Computed values

At the r2SCAN level, neutral antisite silver on the indium sublattice (AgIn) in double perovskite Cs2AgInBr6 (No. 225) (40-atom simulation cell) shows a calculated energy gap between occupied and unoccupied states of 0.000 eV.
At the PBEsol level, gallium on the cadmium site (GaCd) in Cu2CdSnTe2S2 (No. 42) (doped with 20% gallium) shows a calculated energy gap between occupied and unoccupied states of 0.000 eV.
At the LDA level, bismuth on the selenium site (BiSe) in TiSnS3Se (No. 156) (substituted fraction x = 1/4) shows a calculated energy gap between occupied and unoccupied states of 0.000 eV.
At the PBEsol level, WMo2Si6 (No. 21) shows a calculated energy gap between occupied and unoccupied states of 0.000 eV.